Computed values

- cubic RuGe in Pm3̄m, cubic: MS2 cell volume per atom 13 Å^3/atom
- trigonal AlGaN₂ in P3m1, trigonal: PET-OMAD-S+D3(BJ) (machine-learned potential) cell volume per atom 11 Å^3/atom